1. ruthenium monosilicide (RuSi) (space group Pm-3m), point defect Sc_Si: RPBE on r2SCAN geometries (remark: not checked against measurements) solution energy of Sc relative to bulk Sc and bulk Si -0.74 eV